Simulation summary

* silicon dangling bond back-bonded to three silicon atoms near the interface of HfO2 with Si(001), 0.6 Å into the Si from interface 1, the upper (001) face of Si against HfO2, total charge 0, reaction: Si• + NH3 → Si-NH2 + H: HSE06 (remark: one path at one site in one model; the bonds that change differ from those named; the released atom ends up bonded, not free; the products have a lower arrangement; not checked against measurements) energy change from the isolated neutral dangling bond and gaseous NH3 to the final state 0.89 eV